crystal, symmetry, method, result
Ba4La2RuSbO12, #12, DFT-r2SCAN, 2p-projected electron count per O site in the occupied bands 5.0; occupied O 2p band center relative to the valence band maximum -2.15 eV
Mg6Sn2Ge, Immm, DFT-r2SCAN, 4p-projected electron count per Ge site in the occupied bands 4.6; occupied Ge 4p band center relative to the valence band maximum -2.56 eV
ScPtIn2, Cmcm, DFT-r2SCAN, 5p-projected electron count per In site in the occupied bands 2.3; normalized first moment of the occupied In 5p projected density of states about E_F -3.31 eV
C12H17NOZn, P-1, r2SCAN+rVV10, 2p-projected electron count per N site in the occupied bands 3.7; occupied N 2p band center relative to the valence band maximum -4.23 eV; 1s-projected electron count per H site in the occupied bands 0.7; occupied H 1s band center relative to the valence band maximum -5.44 eV; 3d-projected electron count per Zn site in the occupied bands 9.9; occupied Zn 3d band center relative to the valence band maximum -5.27 eV
KBaYSi2O7, #14, DFT-r2SCAN, 3p-projected electron count per K site in the occupied bands 6.0; occupied K 3p band center relative to the valence band maximum -11.71 eV; 5p-projected electron count per Ba site in the occupied bands 5.9; occupied Ba 5p band center relative to the valence band maximum -10.29 eV; 4d-projected electron count per Y site in the occupied bands 1.2; occupied Y 4d band center relative to the valence band maximum -2.53 eV
La3SiTe2, #71, r2SCAN+rVV10, 5d-projected electron count per La site in the occupied bands 2.1; normalized first moment of the occupied La 5d projected density of states about E_F -2.66 eV; 4f-projected electron count per La site in the occupied bands 0.2; normalized first moment of the occupied La 4f projected density of states about E_F -2.01 eV; 3p-projected electron count per Si site in the occupied bands 3.1; normalized first moment of the occupied Si 3p projected density of states about E_F -1.40 eV
Ca2Ni4Ga3Si, #115, DFT-r2SCAN, 3d-projected electron count per Ni site in the occupied bands 8.9; normalized first moment of the occupied Ni 3d projected density of states about E_F -2.01 eV; 4s-projected electron count per Ga site in the occupied bands 1.4; normalized first moment of the occupied Ga 4s projected density of states about E_F -6.70 eV; 4p-projected electron count per Ga site in the occupied bands 2.6; normalized first moment of the occupied Ga 4p projected density of states about E_F -2.85 eV
La2Ni4AgAs3, P-4m2, DFT-r2SCAN, 5d-projected electron count per La site in the occupied bands 2.3; normalized first moment of the occupied La 5d projected density of states about E_F -2.89 eV; 4f-projected electron count per La site in the occupied bands 0.2; normalized first moment of the occupied La 4f projected density of states about E_F -1.96 eV; 3d-projected electron count per Ni site in the occupied bands 8.9; normalized first moment of the occupied Ni 3d projected density of states about E_F -1.75 eV
Hf2Co, Fd-3m, DFT-r2SCAN, 5d-projected electron count per Hf site in the occupied bands 3.1; normalized first moment of the occupied Hf 5d projected density of states about E_F -2.15 eV; 3d-projected electron count per Co site in the occupied bands 7.9; normalized first moment of the occupied Co 3d projected density of states about E_F -1.80 eV
Ba2RhInN, #123, r2SCAN+rVV10, 5p-projected electron count per Ba site in the occupied bands 5.9; normalized first moment of the occupied Ba 5p projected density of states about E_F -13.55 eV; 4d-projected electron count per Rh site in the occupied bands 8.0; normalized first moment of the occupied Rh 4d projected density of states about E_F -2.53 eV; 5s-projected electron count per In site in the occupied bands 1.7; normalized first moment of the occupied In 5s projected density of states about E_F -5.18 eV
C7H4AsF7N4S3, #2, r2SCAN+rVV10, 2p-projected electron count per C site in the occupied bands 2.6; occupied C 2p band center relative to the valence band maximum -4.47 eV; 1s-projected electron count per H site in the occupied bands 0.7; occupied H 1s band center relative to the valence band maximum -5.20 eV; 4s-projected electron count per As site in the occupied bands 0.6; occupied As 4s band center relative to the valence band maximum -11.05 eV
Ta7Se12, #12, r2SCAN+rVV10, 5d-projected electron count per Ta site in the occupied bands 4.0; normalized first moment of the occupied Ta 5d projected density of states about E_F -2.89 eV; 4p-projected electron count per Se site in the occupied bands 4.3; normalized first moment of the occupied Se 4p projected density of states about E_F -3.67 eV
Ca2Pd2Ge, #43, DFT-r2SCAN, 4d-projected electron count per Pd site in the occupied bands 9.5; normalized first moment of the occupied Pd 4d projected density of states about E_F -3.45 eV; 4s-projected electron count per Ge site in the occupied bands 1.6; normalized first moment of the occupied Ge 4s projected density of states about E_F -8.95 eV; 4p-projected electron count per Ge site in the occupied bands 3.6; normalized first moment of the occupied Ge 4p projected density of states about E_F -2.89 eV
La2Al3Ge4, #64, DFT-r2SCAN, 5d-projected electron count per La site in the occupied bands 2.2; normalized first moment of the occupied La 5d projected density of states about E_F -3.30 eV; 4f-projected electron count per La site in the occupied bands 0.2; normalized first moment of the occupied La 4f projected density of states about E_F -1.86 eV; 3p-projected electron count per Al site in the occupied bands 1.8; normalized first moment of the occupied Al 3p projected density of states about E_F -4.74 eV
Ni2WSe4, #121, r2SCAN+rVV10, 3d-projected electron count per Ni site in the occupied bands 8.7; normalized first moment of the occupied Ni 3d projected density of states about E_F -2.04 eV; 5d-projected electron count per W site in the occupied bands 5.0; normalized first moment of the occupied W 5d projected density of states about E_F -3.54 eV; 4p-projected electron count per Se site in the occupied bands 4.4; normalized first moment of the occupied Se 4p projected density of states about E_F -3.75 eV
Y3ScS4, #65, DFT-r2SCAN, 4d-projected electron count per Y site in the occupied bands 2.2; 3d-projected electron count per Sc site in the occupied bands 1.9; normalized first moment of the occupied Sc 3d projected density of states about E_F -3.25 eV; 3p-projected electron count per S site in the occupied bands 4.7; normalized first moment of the occupied S 3p projected density of states about E_F -5.60 eV
LiNpClF4, #12, r2SCAN+U, 2p-projected electron count per F site in the occupied bands 5.5; occupied F 2p band center relative to the valence band maximum -3.65 eV
C11H13BrO, #4, r2SCAN+rVV10, 2p-projected electron count per C site in the occupied bands 2.9; occupied C 2p band center relative to the valence band maximum -4.38 eV; 1s-projected electron count per H site in the occupied bands 0.7; occupied H 1s band center relative to the valence band maximum -5.32 eV; 2p-projected electron count per O site in the occupied bands 4.8; occupied O 2p band center relative to the valence band maximum -3.94 eV
La3RhIn3Si2, #189, DFT-r2SCAN, 5s-projected electron count per In site in the occupied bands 1.1; normalized first moment of the occupied In 5s projected density of states about E_F -6.01 eV; 5p-projected electron count per In site in the occupied bands 1.9; normalized first moment of the occupied In 5p projected density of states about E_F -2.92 eV; 3p-projected electron count per Si site in the occupied bands 2.9; normalized first moment of the occupied Si 3p projected density of states about E_F -2.35 eV
Cu5Ag4, I4/mmm, DFT-r2SCAN, 3d-projected electron count per Cu site in the occupied bands 9.8; normalized first moment of the occupied Cu 3d projected density of states about E_F -2.91 eV; 4d-projected electron count per Ag site in the occupied bands 9.9; normalized first moment of the occupied Ag 4d projected density of states about E_F -4.86 eV
Cu4Zn5, #139, DFT-r2SCAN, 3d-projected electron count per Cu site in the occupied bands 9.8; normalized first moment of the occupied Cu 3d projected density of states about E_F -3.35 eV; 3d-projected electron count per Zn site in the occupied bands 10; normalized first moment of the occupied Zn 3d projected density of states about E_F -7.94 eV
ordered Rb0.5K0.5HgBr3, #146, r2SCAN+rVV10, 4p-projected electron count per Br site in the occupied bands 5.6; occupied Br 4p band center relative to the valence band maximum -1.70 eV
Y8Bi3AsTe4, #166, r2SCAN+rVV10, 4d-projected electron count per Y site in the occupied bands 2.1; 6s-projected electron count per Bi site in the occupied bands 1.6; normalized first moment of the occupied Bi 6s projected density of states about E_F -11.54 eV; 6p-projected electron count per Bi site in the occupied bands 3.9; normalized first moment of the occupied Bi 6p projected density of states about E_F -2.94 eV; 4s-projected electron count per As site in the occupied bands 1.5
C16H11NOS, #9, r2SCAN+rVV10, 2p-projected electron count per N site in the occupied bands 3.6; occupied N 2p band center relative to the valence band maximum -3.57 eV; 3p-projected electron count per S site in the occupied bands 3.9; occupied S 3p band center relative to the valence band maximum -2.69 eV